Simulation summary

| formula | space group | case | experiment | theory | result |
|---|---|---|---|---|---|
| LiCaYMg | F$\bar{4}$3m | - | - | PBE | net magnetic moment 0.00 μB/atom |
| RbTcF$_{4}$ | C2/c | - | - | PBE0 | formation energy -2.51 eV/atom |
| NaOH·H$_{2}$O | Pmm2 | - | NaOH(H2O) (Pbca): formation enthalpy -732.7 kJ/mol (298 K) | r2SCAN+rVV10 | formation energy -1.24 eV/atom |
| BaBeSi2Te6 | P1 | - | - | HSEsol | volume 31.8 Å³/atom |
| Ti2Be3P | P63/mmc | no spin | - | r²SCAN | calculated band gap 0.00 eV |
| CaEuTh2P4 | R-3m | - | - | r2SCAN+U | energy of the trivalent state above the divalent one 0.40 eV per ion; shrinkage in volume from the divalent to the trivalent state 4.6 % |
| ScVNi$_{2}$Si$_{2}$ | Pmn2$_{1}$ | - | - | PBE | density 5.53 g/cm³; energy above competing phases 37 meV/atom; cohesive energy 5.40 eV/atom; states at Fermi level 0.35 per eV per atom |
| ZrVW | Amm2 | - | - | PBE | shear modulus 41 GPa; Young's modulus 114 GPa |
| Y$_{4}$Co$_{7}$Si$_{6}$ | Im$\bar{3}$m | - | - | the learned potential PET-OMATPES, at its own relaxed structure and not DFT's | volume by a learned potential 14.99 Å³ per atom; formation energy by a learned potential -0.583 eV per atom; energy above rivals by a learned potential 125 meV per atom |
| Rb$_{2}$PbMgCl$_{6}$ | Fm$\bar{3}$m | - | - | HSE06 | calculated band gap 4.79 eV |
| BaGe$_{2}$ | Cmmm | - | - | r²SCAN | formation energy -0.54 eV/atom |
| Cu$_{2}$ZrCl$_{6}$ | R$\bar{3}$ | - | - | r²SCAN | shear modulus 9 GPa; Young's modulus 23 GPa |